formula, system, method, remark, result
"thermal ALD of RhAl on Al/Rh-terminated RhAl(110) from Rh(C2H4)2Cp, then Al(CH3)3", "doses: 10 Pa for 2 s then 100 Pa for 10 s, with 5 s purges", a mean-field microkinetic model on rev-vdW-DF2 (worse than guessing on published processes), "this model missed its lab check; the model has no sink for the precursor's carbon, so any that stays limits growth; no growth of RhAl, with solid C favoured; that may be false, as this functional puts deposition too far uphill; not yet steady", net Al growth per cycle (200 °C) 0.0053 atoms/nm²; net Rh growth per cycle (200 °C) 0.00 atoms/nm²
"thermal ALD of Al₃Ta on Al-terminated Al₃Ta(110) using Ta(CH₃)₃Cl₂, Al(CH₃)₃ and H₂ in sequence", "doses: 10 Pa for 2 s then 100 Pa for 10 s then 100 Pa for 10 s, with 5 s purges", a mean-field microkinetic model on rev-vdW-DF2 (worse than guessing on published processes), "this model missed its lab check; growth from the precursor alone may be false; the model has no sink for the precursor's carbon, so any that stays limits growth; saturation is unsure, as dense layers rebuild the surface; no growth of Al3Ta, with solid C favoured; that may be false, as this functional puts deposition too far uphill; not yet steady", net Al growth per cycle (300 °C) 0.020 atoms/nm²; net Ta growth per cycle (300 °C) 0.0059 atoms/nm²
"thermal ALD of RuAl on Al-terminated RuAl(100) from [RuCl2(CO)3]2, then Al(CH3)2Cl, then H2", "doses: 10 Pa for 2 s then 100 Pa for 10 s then 100 Pa for 10 s, with 5 s purges", a mean-field microkinetic model on rev-vdW-DF2 (worse than guessing on published processes), "this model missed its lab check; growth from the precursor alone may be false; the model has no sink for the precursor's carbon, so any that stays limits growth; saturation is unsure, as dense layers rebuild the surface; self-limited growth, off the film's composition, with solid C favoured", net Al growth per cycle (300 °C) 2.4 atoms/nm²; net Ru growth per cycle (300 °C) 1.4 atoms/nm²; net Al growth per cycle (400 °C) 0.81 atoms/nm²; net Ru growth per cycle (400 °C) 0.40 atoms/nm²
"thermal ALD of Al3Sc on Al/Sc-terminated Al3Sc(111) from Sc(Me-amd)Cp2, then Al(C2H5)3", "doses: 10 Pa for 2 s then 100 Pa for 10 s, with 5 s purges, Me-amd: N,N'-dimethylacetamidinate", a mean-field microkinetic model on RPBE//rev-vdW-DF2 (worse than guessing on published processes), "this model missed its lab check; the model has no sink for the precursor's carbon, so any that stays limits growth; no growth of Al3Sc; that may be false, as this functional puts deposition too far uphill", net Al growth per cycle (100 °C) 0.00 atoms/nm²; net Sc growth per cycle (100 °C) 0.00 atoms/nm²; net Al growth per cycle (200 °C) 0.00 atoms/nm²; net Sc growth per cycle (200 °C) 0.00 atoms/nm²
"thermal ALD of IrAl on Al/Ir-terminated IrAl(110) from Ir(acac)3, then Al(N(CH3)2)3, then H2", "doses: 10 Pa for 2 s then 100 Pa for 10 s then 100 Pa for 10 s, with 5 s purges, acac: acetylacetonate", a mean-field microkinetic model on RPBE//rev-vdW-DF2 (worse than guessing on published processes), "this model missed its lab check; the model has no sink for the precursor's carbon, so any that stays limits growth; no growth of IrAl; that may be false, as this functional puts deposition too far uphill", net Al growth per cycle (100 °C) 0.00 atoms/nm²; net Ir growth per cycle (100 °C) 0.00 atoms/nm²
"thermal ALD of CoAl on Al/Co-terminated CoAl(110) from Co(iPr-dad)2, then Al(N(CH3)2)3, then H2", "doses: 10 Pa for 2 s then 100 Pa for 10 s then 100 Pa for 10 s, with 5 s purges, iPr-dad: 1,4-diisopropyl-1,4-diazabutadiene", a mean-field microkinetic model on optB88-vdW//rev-vdW-DF2 (worse than guessing on published processes), "this model missed its lab check; the model has no sink for the precursor's carbon, so any that stays limits growth; the cycles deposit an excess of the co-reactant's metal, with solid AlN favoured", net Al growth per cycle (200 °C) 1.1 atoms/nm²; net Co growth per cycle (200 °C) 0.00 atoms/nm²
"thermal ALD of Al₃Ti on Al-terminated Al₃Ti(110) using TiBr₄, AlCl₃ and H₂ in sequence", "doses: 10 Pa for 2 s then 100 Pa for 10 s then 100 Pa for 10 s, with 5 s purges", a mean-field microkinetic model on RPBE//rev-vdW-DF2 (worse than guessing on published processes), "this model missed its lab check; saturation is unsure, as dense layers rebuild the surface; etching; that may be false, as this functional puts deposition too far uphill; the amount may depend on the film's assumed reach", net Al growth per cycle (200 °C) -5.3 atoms/nm²; net Ti growth per cycle (200 °C) -1.8 atoms/nm²; net Al growth per cycle (300 °C) -11 atoms/nm²; net Ti growth per cycle (300 °C) -3.8 atoms/nm²; net Al growth per cycle (400 °C) -11 atoms/nm²; net Ti growth per cycle (400 °C) -3.8 atoms/nm²
"thermal ALD of NiAl on Al/Ni-terminated NiAl(110) from Ni(CO)4, then AlI3, then H2", "doses: 10 Pa for 2 s then 100 Pa for 10 s then 100 Pa for 10 s, with 5 s purges", a mean-field microkinetic model on RPBE//rev-vdW-DF2 (worse than guessing on published processes), "this model missed its lab check; growth from the precursor alone may be false; the model has no sink for the precursor's carbon, so any that stays limits growth; no growth of NiAl; that may be false, as this functional puts deposition too far uphill", net Al growth per cycle (100 °C) 0.00 atoms/nm²; net Ni growth per cycle (100 °C) 0.00 atoms/nm²; net Al growth per cycle (200 °C) 0.00 atoms/nm²; net Ni growth per cycle (200 °C) 0.00 atoms/nm²; net Al growth per cycle (300 °C) 0.00 atoms/nm²; net Ni growth per cycle (300 °C) 0.00 atoms/nm²
"thermal ALD of TiAl on Al-terminated γ-TiAl(110) from TiCpCl3, then AlI3, then H2", "doses: 10 Pa for 2 s then 100 Pa for 10 s then 100 Pa for 10 s, with 5 s purges", a mean-field microkinetic model on rev-vdW-DF2 (worse than guessing on published processes), "this model missed its lab check; the model has no sink for the precursor's carbon, so any that stays limits growth; saturation is unsure, as dense layers rebuild the surface; no growth of TiAl, with solid TiC favoured; that may be false, as this functional puts deposition too far uphill; not yet steady", net Al growth per cycle (100 °C) 0.0071 atoms/nm²; net Ti growth per cycle (100 °C) -0.0060 atoms/nm²; net Al growth per cycle (200 °C) 0.00 atoms/nm²; net Ti growth per cycle (200 °C) -0.0052 atoms/nm²
"thermal ALD of CuAl2 on Al-terminated θ-CuAl2(001) from Cu(hfac)2, then AlI3, then H2", "doses: 10 Pa for 2 s then 100 Pa for 10 s then 100 Pa for 10 s, with 5 s purges, hfac: hexafluoroacetylacetonate", a mean-field microkinetic model on optB88-vdW//rev-vdW-DF2 (worse than guessing on published processes), "this model missed its lab check; the precursor already loosens a ligand as it lands; the model has no sink for the precursor's carbon, so any that stays limits growth; saturation is unsure, as dense layers rebuild the surface; no growth of CuAl2, with solid AlF3 favoured; that may be false, as this functional puts deposition too far uphill; not yet steady", net Al growth per cycle (300 °C) -0.057 atoms/nm²; net Cu growth per cycle (300 °C) -0.0093 atoms/nm²